Within r²SCAN with HSE06's shift, amorphous Hf$_{0.82}$Lu$_{0.18}$O$_{x}$N$_{y}$ (N/(N+O) = 0.5) (remark: a learned potential made the glass) is found to have a computed band gap energy by the Tauc method of 3.12 eV and a real part of the refractive index at 633 nm of 2.473.
amorphous Al$_{0.62}$Hf$_{0.26}$Sr$_{0.12}$O$_{1.57}$ was studied in r²SCAN with HSE06's shift (remark: a learned potential made the glass), where its computed band gap energy by the Tauc method equals 5.85 eV and its real part of the refractive index at 633 nm equals 1.791.
amorphous Ti$_{0.83}$Pb$_{0.17}$O$_{1.83}$ was studied in r²SCAN with HSE06's shift (remark: a learned potential made the glass), where its computed band gap energy by the Tauc method equals 3.82 eV and its real part of the refractive index at 633 nm equals 2.410.
Within r²SCAN with HSE06's shift, amorphous Si$_{0.3}$Zn$_{0.29}$Ga$_{0.21}$W$_{0.2}$O$_{1.805}$ (remark: a learned potential made the glass) is found to have a computed band gap energy by the Tauc method of 4.36 eV and a real part of the refractive index at 633 nm of 1.714.
amorphous Si$_{0.62}$B$_{0.38}$O$_{x}$N$_{y}$ (N/(N+O) = 0.2) was studied in r²SCAN with HSE06's shift (remark: a learned potential made the glass), where its computed band gap energy by the Tauc method equals 5.93 eV and its real part of the refractive index at 633 nm equals 1.568.